Calculated properties

With DFT-PBEsol, we obtain for AlPt₂Pd₂ (C2/m) a ⟨d⟩ from the Pd site to its 12 NNs of 2.740 Å.

Calculations on Ni₂Pd₂V (C2/m) with DFT-r2SCAN yield a ⟨d⟩ from the Pd site to its 12 NNs of 2.634 Å.